formula; space group; method; net spin moment [μB per atom]
tetragonal InCuGe2P4; I-4, #82; r2SCAN+rVV10; 0.00